Calculations on the band of the antisymmetric deformation of CH3 bonded to Si (mixed with the umbrella of CH3 bonded to N; 6 modes per cell) at the reacting site after the step SiMe3(NMe2) → SiMe3* + NMe2* on bare Si(100), with buckled dimers (p(2×2)) (1.2 nm² cell) with PBEsol (remark: not checked against measurements; the product may have lower forms; rough, from few k-points) yield an IR intensity per cell summed over both in-plane directions of 64 km/mol.

With rev-vdW-DF2, we obtain for the band of the symmetric Si-O stretch of O bonded to C and Si (mixed with the skeletal bend at Si bonded to C and three O; one mode per cell) at the reacting site after the step O-H* + Si(nPr)(OMe)3 → O-Si(nPr)(OMe)2* + MeOH on α-cristobalite SiO₂(101) slab bearing 4.9 single silanols (≡Si-OH) per square nanometer of surface (1.6 nm² cell) (remark: not checked against measurements; the product may have lower forms) a surface-normal component of the infrared intensity per cell of 23 km/mol.